Zr3Au2In [P4/mmm], neutral In vacancy, 24-atom cell by DFT (PBEsol) => DOS within ~0.4 eV of EF 1.000 states/eV per atom
tetragonal intermetallic Mg5Rh4Pt [P4/mmm], Pd_{Pt}, 1 of 4 replaced by DFT (PBEsol) => DOS within ~0.4 eV of EF 0.617 states/eV per atom
Ca2Pt3CuAs4 [P-4m2], neutral As vacancy (site 3 of 3), 30-atom cell by hybrid DFT (HSE06) => DOS within ~0.4 eV of EF 0.337 states/eV per atom
Ti3Co2Zn [P4/mmm] by DFT (r2SCAN) => DOS within ~0.4 eV of EF 1.041 states/eV per atom
Sc6Ag5AuAl6 [P3] by rMS-RPBEl => DOS within ~0.4 eV of EF 0.426 states/eV per atom
tetragonal ordered Zr0.5Ti0.5SiTe [P4mm] by DFT (PBEsol) => DOS within ~0.4 eV of EF 0.280 states/eV per atom, polycrystalline shear modulus in the Voigt-Reuss-Hill approximation 61.51 GPa, VRH Young's modulus 147.4 GPa, single-crystal elastic constant C11 208.9 GPa, single-crystal elastic constant C12 56.41 GPa, single-crystal elastic constant C13 58.13 GPa
orthorhombic MoSi3C4 [Pmm2], V_{Mo}^{0}, 32-site supercell by optB88-vdW => DOS within ~0.4 eV of EF 0.286 states/eV per atom
tetragonal strontium yttrium chromium oxide (SrYCr2O8) [I-4m2], Mn_{Cr} (site 2 of 2), 1 of 6 replaced by r2SCAN+rVV10 => DOS within ~0.4 eV of EF 0.314 states/eV per atom, spin polarization P close to the Fermi level 88.61 %, total spin magnetic moment of the cell 4 Bohr magnetons, largest local spin magnetic moment μ_spin 1.538 Bohr magnetons
hexagonal iron cobalt silicide (FeCoSi) [P-62m], Fe_{Co}^{0}, 27-site supercell by MS-PBEl => DOS within ~0.4 eV of EF 0.478 states/eV per atom, spin polarization P close to the Fermi level -47.05 %, total spin magnetic moment of the cell 27.95 Bohr magnetons, largest local spin magnetic moment μ_spin 2.458 Bohr magnetons
orthorhombic ordered Ta0.625Nb0.375N [Amm2] by HSE12s => DOS within ~0.4 eV of EF 0.127 states/eV per atom, alloy formation enthalpy from the P63/mmc parent compounds NbN and TaN -5.488 meV/atom
Hf6O [R-3], neutral O vacancy, 28-atom cell by DFT (r2SCAN) => DOS within ~0.4 eV of EF 0.578 states/eV per atom
cubic titanium cobalt germanide (Ti4Co7Ge6) [Im-3m], vanadium at the Ge position, 1 of 12 replaced by DFT (r2SCAN) => DOS within ~0.4 eV of EF 0.624 states/eV per atom
rhombohedral intermetallic Ta2V3W [R-3m], neutral vanadium on the W site, 24-site supercell by HISS+SOC => DOS within ~0.4 eV of EF 0.579 states/eV per atom
rhombohedral Ti5C3Si2 [R-3m], Ta_{Ti} (site 1 of 3), 1 of 20 replaced by DFT-LDA => DOS within ~0.4 eV of EF 0.348 states/eV per atom
orthorhombic Y6AsPSb4 [Cmmm] by AM05 => DOS within ~0.4 eV of EF 0.138 states/eV per atom
La2ScRh4Ge3 [C222], Ga substituting for Ge (8-fold site), 1 in 9 by r2SCAN+D3(BJ) => DOS within ~0.4 eV of EF 0.578 states/eV per atom
monoclinic ordered In0.375Al0.625P0.75Sb0.25 [Cm], V_{P}^{0} (site 1 of 6), 48-site supercell by r2SCAN+D4+SOC => DOS within ~0.4 eV of EF 0.086 states/eV per atom
W3Mo3RuIr [R3] by v2-sregTM => DOS within ~0.4 eV of EF 1.010 states/eV per atom
tetragonal intermetallic Ti2PdAl8 [P4/mmm], Hf_{Ti}, 1 of 8 replaced by optB88-vdW => DOS within ~0.4 eV of EF 0.468 states/eV per atom
tetragonal titanium niobium silicide (Ti2NbSi2) [P4/mbm], V_{Si}^{0}, 30-site supercell by hybrid DFT (HSE06) => DOS within ~0.4 eV of EF 0.448 states/eV per atom
cubic chromium cobalt germanide (Cr2CoGe) [F-43m], Sn_{Ge}, 1 of 8 replaced by DFT (PBEsol) (remark: doubtful) => DOS within ~0.4 eV of EF 0.956 states/eV per atom, spin polarization P close to the Fermi level 68.00 %, total spin magnetic moment of the cell 8.343 Bohr magnetons, largest local spin magnetic moment μ_spin 1.714 Bohr magnetons
monoclinic intermetallic MgZr3Ru4 [C2/m] by DFT (PBEsol) => DOS within ~0.4 eV of EF 0.518 states/eV per atom
cubic molybdenum copper telluride (MoCu3Te4) [P-43m], V_{Te}^{0}, 32-site supercell by r2SCAN+SOC => DOS within ~0.4 eV of EF 0.603 states/eV per atom
hexagonal chromium tin oxide (CrSnO2) [P63/mmc], Al_{Cr}, 1 of 8 replaced by DFT (PBEsol) => DOS within ~0.4 eV of EF 0.195 states/eV per atom, spin polarization P close to the Fermi level 40.73 %, total spin magnetic moment of the cell 20.46 Bohr magnetons, largest local spin magnetic moment μ_spin 2.545 Bohr magnetons